Simulation summary

r²SCAN gives Na2Cr2TiS6 (space group C2/m) an effective mass m_n* for electrons 4° away from the a axis of 2.7 mₑ, an electron effective mass along [010] of 2.7 mₑ and an effective electron mass at 4° to the ab-plane normal of 12 mₑ.

r²SCAN gives Sr2Cu3AuGa4 (space group P-4m2) a ρ × λ (worst axis) of 27.3 ×10⁻¹⁶ Ω m².

HSE predicts that C22H30N4O2 (space group P-1) has a theoretical electronic band gap of 2.44 eV.

r2SCAN+rVV10 shifted to the HSE06 gap predicts that Cs2LiGaBi2 (space group Ibam) has a theoretical excess of the optical onset over the energy gap of 0.42 eV, an E_onset (direct absorption, α = 10/μm) of 1.69 eV, an absorption coefficient at 589 nm from direct transitions of 25 per μm and an ideal solar cell efficiency for a 0.5 μm thick absorber with direct absorption only of 18.8 %.

r²SCAN gives Ti4CuGa3 (space group P4/mmm) a total magnetic moment per atom of 0.00 μB/atom.

r²SCAN gives Sc3MgAu4 (space group R-3m) a 3d orbital population per Sc atom (occupied states) of 1.9, an occupied Sc 3d band center relative to the Fermi level of -2.52 eV, a 5d orbital population per Au atom (occupied states) of 9.6 and an occupied Au 5d band center relative to the Fermi level of -5.19 eV.

r2SCAN+rVV10 predicts that Sn(HF2)F3 (space group C2/c) has an electron effective mass at 2° from the c axis of 0.57 mₑ, an electron eff. mass (2° off the (100) normal) of 0.70 mₑ and an electron effective mass along [010] of 0.80 mₑ.

r2SCAN+rVV10 gives Cs6AuCl5 (space group C2/m) an effective mass of holes at an angle of 5° to [10−1] of 5.0 mₑ, a b-axis hole effective mass of 22 mₑ and an effective mass of holes at an angle of 5° to [101] of 24 mₑ.

r2SCAN+rVV10 predicts that Li2PuI6 (space group P-31m) has a zz component of the Li electric-field-gradient tensor in its principal axis system of 0.00 ×10²¹ V/m², a zz component of the I electric-field-gradient tensor in its principal axis system of 13.4 ×10²¹ V/m², an iodine electric field gradient (EFG) asymmetry parameter of 0.03, an I quadrupolar coupling constant C_Q (absolute value) of 224 MHz and a highest zero-field quadrupole resonance frequency of the I nuclei of 67.1 MHz.

r²SCAN predicts that Cr3Pd12Al (space group P4/mmm) has a cell volume per atom of 14.7 Å³/atom.

r²SCAN gives YHfTiIr2 (space group I-4m2) an elastic constant C11 of 181 GPa, an elastic constant C12 of 136 GPa, an elastic constant C13 of 126 GPa, an elastic constant C33 of 229 GPa, an elastic constant C44 of 25.4 GPa and an elastic constant C66 of 60.0 GPa.

r²SCAN predicts that Heusler Pd2ZrAl (space group Fm-3m) has an absorption cross section per particle volume (C_abs/V) for a small sphere immersed in water, 400 to 700 nm of 18 μm²/μm³ and an absorption cross section per particle volume (C_abs/V) for a small sphere immersed in water, 700 to 1350 nm of 8.7 μm²/μm³.

r²SCAN predicts that Y7Al (space group Fm-3m) has a 4d orbital population per Y atom (occupied states) of 2.0, an occupied Y 4d band center relative to the Fermi level of -0.91 eV, a 3p orbital population per Al atom (occupied states) of 2.6 and an occupied Al 3p band center relative to the Fermi level of -1.46 eV.

r²SCAN predicts that Sc5HfN6 (space group C2/m) has a zz component of the Hf electric-field-gradient tensor in its principal axis system of -0.49 ×10²¹ V/m², a hafnium electric field gradient (EFG) asymmetry parameter of 0.22, a Hf quadrupolar coupling constant C_Q (absolute value) of 40.0 MHz and a highest zero-field quadrupole resonance frequency of the Hf nuclei of 8.52 MHz.

r²SCAN gives Pd2TeO6 (space group P42/mnm) a N(E_F) with SOC of 0.15 per eV per atom.

r²SCAN predicts that AgSnF5 (space group C2/c) has a m_e* of 0.53 mₑ.

r2SCAN shifted to the HSE06 gap gives NaAu2F7 (space group C2/c) a 589 nm refractive index for polarization 5° off the c-axis of 1.53, an index of refraction along b at a wavelength of 589 nm of 1.69 and a principal refractive index at 589 nm (axis close to the bc-plane normal) of 1.77.

r2SCAN+rVV10 predicts that SiSeS (space group Ima2) has a mean Bader effective charge Q_B of Si of 2.50 e, a mean Bader effective charge Q_B of Se of -1.14 e and a mean Bader effective charge Q_B of S of -1.36 e.

r²SCAN gives Cs2LiAgF6 (space group P-3m1) a Li quadrupolar coupling constant C_Q (absolute value) of 0.118 MHz, a highest zero-field quadrupole resonance frequency of the Li nuclei of 0.059 MHz, a zz component of the Ag electric-field-gradient tensor in its principal axis system of -0.75 ×10²¹ V/m², a silver electric field gradient (EFG) asymmetry parameter of 0.00, a zz component of the F electric-field-gradient tensor in its principal axis system of 13.4 ×10²¹ V/m² and a fluorine electric field gradient (EFG) asymmetry parameter of 0.13.

r2SCAN+rVV10 predicts that TaOIBrCl (space group C2/m) has a zz component of the Ta electric-field-gradient tensor in its principal axis system of -70.2 ×10²¹ V/m², a tantalum electric field gradient (EFG) asymmetry parameter of 0.18, a Ta quadrupolar coupling constant C_Q (absolute value) of 5382 MHz, a highest zero-field quadrupole resonance frequency of the Ta nuclei of 1149 MHz, a zz component of the O electric-field-gradient tensor in its principal axis system of 0.60 ×10²¹ V/m² and an oxygen electric field gradient (EFG) asymmetry parameter of 0.87.

r2SCAN+rVV10 predicts that rhodium bromide (RhBr3) (space group P-31c) has an E_f of -0.56 eV atom⁻¹. When RhBr3 (C2/m) is measured, the formation enthalpy is -209.3 kJ/mol (298 K).

r2SCAN+rVV10 predicts that double perovskite Cs2CuSbCl6 has an energy separation ΔE to the next valence band of 0.51 eV.

r2SCAN+rVV10 gives LaAgSnSe3 (space group Pnma) a zz component of the Ag electric-field-gradient tensor in its principal axis system of 3.36 ×10²¹ V/m², a silver electric field gradient (EFG) asymmetry parameter of 0.93, a zz component of the La electric-field-gradient tensor in its principal axis system of 3.94 ×10²¹ V/m², a lanthanum electric field gradient (EFG) asymmetry parameter of 0.44, a La quadrupolar coupling constant C_Q (absolute value) of 19.6 MHz and a highest zero-field quadrupole resonance frequency of the La nuclei of 4.12 MHz.

r²SCAN gives CoRu2Ga3 (space group P4/mmm) a total magnetic moment per atom of 0.00 μB/atom.